Calculated properties

KMgPCl₆ (No. 149); PET-MAD-S 1.6 (machine-learned potential); isotropic shear modulus μ (Hill approximation) 7.74 GPa; E_Hill 20.51 GPa; single-crystal elastic constant C11 39.19 GPa; single-crystal elastic constant C12 24.67 GPa; single-crystal elastic constant C13 12.25 GPa; single-crystal elastic constant C33 19.03 GPa
BaAlF₆ (No. 225); SevenNet-l3i5 (machine-learned potential); isotropic shear modulus μ (Hill approximation) 12.66 GPa; E_Hill 35.14 GPa; single-crystal elastic constant C11 104.0 GPa; single-crystal elastic constant C12 26.31 GPa; single-crystal elastic constant C44 4.56 GPa; Hill-averaged Poisson ratio 0.388
ZrWSn₂Se₃S₅ (No. 1); PET-MAD-S 1.6 (machine-learned potential); isotropic shear modulus μ (Hill approximation) 23.24 GPa; E_Hill 57.44 GPa; Hill-averaged Poisson ratio 0.236; vL (polycrystal) 3.632 km s⁻¹; isotropic aggregate VS 2.135 km s⁻¹; Debye temperature (elastic) 241.9 K
ordered ScIn₀.₅Ga₀.₅O₃ (No. 164); MACE-MPA-0 (machine-learned potential); isotropic shear modulus μ (Hill approximation) 41.90 GPa; E_Hill 114.8 GPa; single-crystal elastic constant C11 221.8 GPa; single-crystal elastic constant C12 182.9 GPa; single-crystal elastic constant C13 76.34 GPa; single-crystal elastic constant C33 231.9 GPa